DFT results

one Sb interstitial in FSG (SiOF) with 7% F, net charge +1, Fermi energy at midgap, cell average over ground-state sites; r2SCAN+rVV10 on r2SCAN geometries (remark: not checked against measurements; the glass is a bond-switching model); solution energy (against bulk Sb) 2.94 eV; solution energy (against a free Sb atom) 0.15 eV
NiSi (space group Pnma), interstitial Fe; optB86b-vdW on r2SCAN geometries (remark: not checked against measurements; it pushes an atom of Ni off its site); solution energy (against bulk Fe) 0.71 eV